DFT results

Si(100)(2×1) with two H atoms per dimer (one on each Si), etch step (*Si)2(*SiH)SiF + HF(g) + H2O(g) → (*Si)2SiF2 + *SiH2 + H2O(g) (HF breaking the Si-Si dimer bond, with H2O as the proton's relay; biaxially strained by -2%), cell area 1.14 nm²; r2SCAN+rVV10; lower bound on the transition state's imaginary frequency 392 cm-1
hydroxylated (0001) surface of α-quartz SiO₂ with 9.7 geminal Si-OH groups per nm², etch step (*O)2SiF2 + PF5(g) → (*O)SiF3 + *OPF4 (PF5 breaking the Si-O back bond), cell area 1.44 nm²; r2SCAN+rVV10 (remark: so low a frequency is only rough); lower bound on the transition state's imaginary frequency 101 cm-1